ordered Mg0.8Cd0.2Te in I-4m2
functional: PET-OMAD-S (machine-learned potential)
softest optical mode frequency at q = 0 (negative if unstable): 28.88 cm-1